According to rev-vdW-DF2//r²SCAN+rVV10, the reaction O-H* + HfCp(OMe)3 → O-Hf(C5H5)(OMe)2* + MeOH (HfCp(OMe)3 = (cyclopentadienyl)trimethoxohafnium) at a full inhibitor layer of acetic acid (bound by AcOH + OH* → C2H3O2* + H2O; 6.7 per nm²), less one molecule per cell, on a-HfO2 slab with 6.7 surface OH per nm² (1.19 nm² of surface per supercell) (remark: not checked against measurements; a spectator ligand has slipped on or left its metal; an unconfirmed saddle; one patch of a glass that a learned potential made; other bonds change too) has a ΔE‡ relative to the separated reactants of 0.23 eV, a surface reaction barrier starting from the adsorbed state of 0.87 eV and a change in transition-state energy due to the inhibitor (inhibited − uninhibited, most favorable site on each) of 1.73 eV.

At the optB88-vdW//r²SCAN+rVV10 level, the reaction [C2H5O]* + Mo(cht)(CO)3 → [C2H5O]Mo(cht)(CO)2* + CO (Mo(cht)(CO)3 = tricarbonyl(cycloheptatriene)molybdenum) at a full inhibitor layer of ethanol (bound by EtOH → C2H5O* + ½ H2; 6.7 per nm²) on bare TiN(100) (1.78 nm² cell) (remark: not checked against measurements; from a constrained structure, not a true saddle) shows a ΔE‡ relative to the separated reactants of 4.27 eV.

According to r²SCAN+rVV10, the reaction Ru(EtCp)2 → C14H17Ru* + H* (by C-H scission; Ru(EtCp)2 = bis(ethylcyclopentadienyl)ruthenium) at a full inhibitor layer of 1,3-diisopropylimidazol-2-ylidene (bound by IiPr → IiPr*; 1.3 per nm²) on bare (111) face of copper (1.48 nm² of surface per supercell) (remark: not checked against measurements) has a ΔE‡ relative to the separated reactants of 1.37 eV, a surface reaction barrier starting from the adsorbed state of 2.18 eV, a change in transition-state energy due to the inhibitor (inhibited − uninhibited, most favorable site on each) of 1.41 eV and a reaction energy to the adsorbed products, relative to the separated reactants of 0.63 eV.

According to r²SCAN+rVV10, the reaction HfCp(NMe2)3 → Hf(C5H5)(NMe2)2* + NMe2* (HfCp(NMe2)3 = (cyclopentadienyl)tris(dimethylamido)hafnium) at a full inhibitor layer of 1-octanethiol (bound by OctSH → C8H17S* + ½ H2; 6.1 per nm²) on bare (110) face of tungsten (1.48 nm² of surface per supercell) (remark: not checked against measurements; a structure isn't fully relaxed; a surface atom is drawn up, over an unknown barrier; from a constrained structure, not a true saddle) has a ΔE‡ relative to the separated reactants of 10.99 eV, a surface reaction barrier starting from the adsorbed state of 11.49 eV and a change in transition-state energy due to the inhibitor (inhibited − uninhibited, most favorable site on each) of 13.96 eV.

At the optB88-vdW//r²SCAN+rVV10 level, the reaction Ru(EtCp)2 → C14H17Ru* + H* (by C-H scission; Ru(EtCp)2 = bis(ethylcyclopentadienyl)ruthenium) at a full inhibitor layer of CF3C2H4SH (bound by CF3C2H4SH → C3H4SF3* + ½ H2; 5.7 per nm²) on bare (0001) face of ruthenium (1.57 nm² of surface per supercell) (remark: not checked against measurements; from a constrained structure, not a true saddle) shows a ΔE‡ relative to the separated reactants of 6.49 eV, a surface reaction barrier starting from the adsorbed state of 7.24 eV and a change in transition-state energy due to the inhibitor (inhibited − uninhibited, most favorable site on each) of 8.17 eV.